Computed values

r²SCAN+rVV10 predicts that polar orthorhombic Hf0.5Zr0.5O2 (space group 29) with cation-site Bi at 12.5% and compensating O vacancies on 3.12% of the O sublattice (zero pressure, single Hf14Zr14Bi4O62 SQS realization, uniform (no nucleation or domain walls) switching through the tetragonal phase) has a V_TS per cation of 34.62 Å³ and a calculated band-gap energy (at the transition state) of 2.5 eV.
r²SCAN+rVV10 predicts that wurtzite AlN with Zn on 8.33% of the cation sites and Ti on 8.33% of the cation sites ((0001) film at +2% biaxial strain, one quasi-random Al40Zn4Ti4N48 cell) has a V per cation of 21.79 Å³, a c/a ratio of 1.536, a mean internal coordinate u of 0.3904 and a mean biaxial stress (tension positive) of 8.0 GPa.
r²SCAN+rVV10 gives Sc/Nb co-substituted Pca2₁ HfO2 (Sc on 12.5% of cation sites, Nb on 12.5% of cation sites) (fully relaxed, one Hf24Sc4Nb4O64 SQS, lowest unconstrained polarization switching pathway found for 32 f.u.) a V_TS per cation of 32.51 Å³ and a calculated band-gap energy (at the transition state) of 3.4 eV.
r²SCAN+rVV10 predicts that GaN (wurtzite), Lu content 8.33% of cation sites ((0001) film, 0% biaxial strain, one Ga44Lu4N48 SQS) has a V per cation of 23.38 Å³, a c/a ratio of 1.616, a mean internal coordinate u of 0.3788 and a mean biaxial stress (tension positive) of 0.0 GPa.
r²SCAN+rVV10 gives GaN (wurtzite), Sc content 33.3% of cation sites (film orientation (0001), biaxial strain +2%, one Ga32Sc16N48 SQS, switching path: uniform, via layered hexagonal) a V_TS per cation of 22.99 Å³, an axial ratio c/a of the saddle-point configuration of 1.393 and a calculated band-gap energy (at the transition state) of 2.3 eV.
r²SCAN+rVV10 gives polar orthorhombic (Pca21) HfO2 with Si on 12.5% of the cation sites, with the dopants filling adjacent cation planes in turn, normal to the polar phase's a axis (stress-free, Hf28Si4O64 cell) a V per cation of 32.31 Å³ and an average anion off-centring along the polar direction, relative to the fluorite sites of 0.197 Å.
r²SCAN+rVV10 gives In-doped wurtzite AlN (8.33% of cations replaced), dopants in full columns along [0001] (zero stress, Al44In4N48 supercell, lowest-energy unconstrained polarization switching path found for 48 formula units) a V_TS per cation of 21.91 Å³, an axial ratio c/a of the saddle-point configuration of 1.623 and a calculated band-gap energy (at the transition state) of 3.7 eV.
r²SCAN+rVV10 predicts that polar orthorhombic Hf0.5Zr0.5O2 (space group 29) with cation-site Gd at 6.25% and compensating O vacancies on 1.56% of the O sublattice (ε = 0% (biaxial), (001) film, Hf15Zr15Gd2O63 SQS supercell, uniform P reversal along the tetragonal-mediated path) (remark: 4f levels left out) has a V_TS per cation of 33.97 Å³ and a calculated band-gap energy (at the transition state) of 4.1 eV.
r²SCAN+rVV10 gives wurtzite AlN with Ga on 16.7% of the cation sites (stress-free, one quasi-random Al40Ga8N48 cell, uniform polarization reversal through the layered hexagonal structure) a V_TS per cation of 19.82 Å³, an axial ratio c/a of the saddle-point configuration of 1.282 and a calculated band-gap energy (at the transition state) of 3.5 eV.
r²SCAN+rVV10 gives scandium-doped wurtzite GaN (41.7% of cation sites) with dopants filling consecutive basal planes in turn (zero stress, Ga28Sc20N48 supercell, lowest-energy unconstrained polarization switching path found for 48 formula units) a V_TS per cation of 25.60 Å³, an axial ratio c/a of the saddle-point configuration of 1.625 and a calculated band-gap energy (at the transition state) of 2.5 eV.
r²SCAN+rVV10 gives zinc and zirconium co-doped AlN, rocksalt phase, at 8.33% and 8.33% of the cation sites, respectively (zero stress, one Al40Zn4Zr4N48 special quasirandom structure (SQS)) a V per cation of 17.57 Å³.
r²SCAN+rVV10 predicts that antipolar orthorhombic (Pbca) HfO2 (clamped to the polar phase's (011) plane at +1% biaxial strain, in its own lowest orientation) has a V per cation of 33.34 Å³ and a mean biaxial stress (tension positive) of 5.3 GPa.
r²SCAN+rVV10 predicts that ZrO2 in the tetragonal P42/nmc structure with Sc replacing 12.5% of the cations, charge-balanced by vacancies on 3.12% of the O sites (zero stress, one Zr28Sc4O62 special quasirandom structure (SQS)) has a V per cation of 33.17 Å³.
r²SCAN+rVV10 gives Y/Nb co-doped tetragonal HfO2 (P42/nmc) with 6.25% Y and 6.25% Nb on the cation sites (film constrained in plane to the (001) net of the polar phase, biaxially strained by 0%, own lowest-energy orientation, alloy modeled by one Hf28Y2Nb2O64 SQS) (remark: the tetragonal cell is distorted, and is tetragonal only on average) a V per cation of 33.39 Å³ and a mean biaxial stress (tension positive) of -0.9 GPa.
r²SCAN+rVV10 gives beryllium-doped o-Hf0.5Zr0.5O2 (Pbcn), dopant content 3.12% of cation sites, compensating oxygen-vacancy content 1.56% of oxygen sites (zero stress, one Zr16Hf15BeO63 special quasirandom structure (SQS)) a V per cation of 36.33 Å³.
r²SCAN+rVV10 gives gadolinium-doped Hf0.5Zr0.5O2, monoclinic P21/c polymorph, 12.5% cation-site substitution, 3.12% of O sites vacant as compensation (film constrained in plane to the (001) net of the polar phase, biaxially strained by +2%, own lowest-energy orientation, alloy modeled by one Hf14Zr14Gd4O62 SQS) a V per cation of 35.61 Å³ and a mean biaxial stress (tension positive) of 0.2 GPa.
r²SCAN+rVV10 predicts that polar orthorhombic Hf0.5Zr0.5O2 (space group 29) with cation-site In at 12.5% and compensating O vacancies on 3.12% of the O sublattice (fully relaxed, one Hf14Zr14In4O62 SQS, lowest unconstrained polarization switching pathway found for 32 f.u.) has a V_TS per cation of 33.70 Å³ and a calculated band-gap energy (at the transition state) of 4.0 eV.
r²SCAN+rVV10 gives Sc-doped wurtzite AlN (33.3% of cations replaced), dopants in full columns along [0001] (zero stress, Al32Sc16N48 supercell, lowest-energy unconstrained polarization switching path found for 48 formula units) a V_TS per cation of 23.28 Å³, an axial ratio c/a of the saddle-point configuration of 1.519 and a calculated band-gap energy (at the transition state) of 3.1 eV.
r²SCAN+rVV10 predicts that P42/nmc HfO2 containing 6.25 cation% Sc, compensating O vacancies on 1.56% and further uncompensated O vacancies on 1.56% of the O sites (zero stress, one Hf30Sc2O62 special quasirandom structure (SQS)) (remark: the tetragonal cell is distorted, and is tetragonal only on average) has a V per cation of 33.00 Å³.
r²SCAN+rVV10 predicts that wurtzite AlN with Ca on 8.33% of the cation sites and Si on 8.33% of the cation sites ((0001) film at 0% biaxial strain, one quasi-random Al40Ca4Si4N48 cell) has a V per cation of 21.50 Å³, a c/a ratio of 1.603, a mean internal coordinate u of 0.3816 and a mean biaxial stress (tension positive) of 0.0 GPa.
r²SCAN+rVV10 predicts that Y/Nb co-doped tetragonal ZrO2 (P42/nmc) with 6.25% Y and 6.25% Nb on the cation sites (film constrained in plane to the (001) net of the polar phase, biaxially strained by 0%, own lowest-energy orientation, alloy modeled by one Zr28Y2Nb2O64 SQS) has a V per cation of 34.02 Å³ and a mean biaxial stress (tension positive) of 0.7 GPa.
r²SCAN+rVV10 predicts that nonpolar o-HfO2 (Pbcn) with a cation-site Sn fraction of 3.12% and uncompensated vacancies on 1.56% of the O sites (zero stress, one Hf31SnO63 special quasirandom structure (SQS)) has a V per cation of 36.35 Å³.
r²SCAN+rVV10 predicts that polar orthorhombic (Pca21) Hf0.25Zr0.75O2 with Ce on 3.12% of the cation sites (stress-free, one quasi-random Zr24Hf7CeO64 cell, uniform polarization reversal with the polar and spacer layers swapping roles) (remark: another path to the same state is lower) has a V_TS per cation of 36.37 Å³ and a calculated band-gap energy (at the transition state) of 2.6 eV.
r²SCAN+rVV10 gives polar orthorhombic Hf0.5Zr0.5O2 (space group 29) with cation-site Ga at 6.25% and compensating O vacancies on 1.56% of the O sublattice ((111) film, -1% biaxial strain, one Hf15Zr15Ga2O63 SQS, lowest-barrier unconstrained switching path found, 32 f.u.) a V_TS per cation of 33.42 Å³ and a calculated band-gap energy (at the transition state) of 4.0 eV.
r²SCAN+rVV10 gives polar orthorhombic Hf0.5Zr0.5O2 (space group 29) with cation-site Sc at 6.25% and compensating O vacancies on 1.56% of the O sublattice ((001) film, +3% biaxial strain, one Hf15Zr15Sc2O63 SQS) a V per cation of 34.97 Å³, an average anion off-centring along the polar direction, relative to the fluorite sites of 0.235 Å and a mean biaxial stress (tension positive) of 11.3 GPa.
r²SCAN+rVV10 gives polar orthorhombic ZrO2 (space group 29) with cation-site Er at 6.25% and compensating O vacancies on 1.56% of the O sublattice (at zero stress, one Zr30Er2O63 SQS realization, spatially uniform switching, roles of polar and spacer layers exchanged) (remark: 4f levels left out) a V_TS per cation of 34.24 Å³ and a calculated band-gap energy (at the transition state) of 4.0 eV.
r²SCAN+rVV10 predicts that polar orthorhombic (Pca21) Hf0.5Zr0.5O2 with La on 12.5% of the cation sites, Si on 6.25% of the cation sites and compensating vacancies on 3.12% of the O sites (stress-free, one quasi-random Hf13Zr13La4Si2O62 cell) has a V per cation of 35.03 Å³ and an average anion off-centring along the polar direction, relative to the fluorite sites of 0.220 Å.
r²SCAN+rVV10 gives polar orthorhombic Hf0.5Zr0.5O2 (space group 29) with cation-site La at 6.25% and compensating O vacancies on 1.56% of the O sublattice (zero stress, one Hf15Zr15La2O63 SQS supercell, coherent switching, oxygen moving across the cation planes, Pbcm pathway) a V_TS per cation of 33.50 Å³ and a calculated band-gap energy (at the transition state) of 4.0 eV.
r²SCAN+rVV10 predicts that wurtzite AlN with 16.7% La on the cation sublattice, the La atoms occupying only every other basal plane (zero stress, Al40La8N48 supercell, lowest-energy unconstrained polarization switching path found for 48 formula units) has a V_TS per cation of 24.09 Å³, an axial ratio c/a of the saddle-point configuration of 1.617 and a calculated band-gap energy (at the transition state) of 2.2 eV.
r²SCAN+rVV10 gives AlN (wurtzite), Sc content 50% of cation sites (film orientation (0001), biaxial strain 0%, one Al24Sc24N48 SQS, switching path: uniform, via layered hexagonal) a V_TS per cation of 22.11 Å³, an axial ratio c/a of the saddle-point configuration of 1.317 and a calculated band-gap energy (at the transition state) of 1.3 eV.
r²SCAN+rVV10 predicts that polar orthorhombic (Pca21) HfO2 with In on 18.8% of the cation sites and compensating vacancies on 4.69% of the O sites (stress-free, one quasi-random Hf26In6O61 cell, uniform polarization reversal with oxygen crossing the cation planes, through Pbcm) has a V_TS per cation of 33.28 Å³ and a calculated band-gap energy (at the transition state) of 3.0 eV.
r²SCAN+rVV10 predicts that Ti-doped wurtzite GaN with Ti on 12.5% of cation sites and charge-compensating vacancies on 4.17% of cation sites (zero stress, one Ga40Ti6N48 SQS supercell, coherent switching path through the planar layered-hexagonal structure) has a V_TS per cation of 22.04 Å³, an axial ratio c/a of the saddle-point configuration of 1.387 and a calculated band-gap energy (at the transition state) of 1.8 eV.